Calculations on Li2Cu2IrO6 (C2/m, no. 12) with r2SCAN yield a cohesive energy E_c including the spin-orbit interaction of 4.26 eV atom⁻¹.
Calculations on orthorhombic iridium(VI) fluoride with r2SCAN+rVV10 yield a cohesive energy E_c including the spin-orbit interaction of 3.40 eV atom⁻¹.
With r2SCAN, we obtain for La2WC3 (Cmce, no. 64) a cohesive energy E_c including the spin-orbit interaction of 6.64 eV atom⁻¹.
Calculations on LaIrH6 (R-3m) with r2SCAN yield a cohesive energy E_c including the spin-orbit interaction of 3.54 eV atom⁻¹.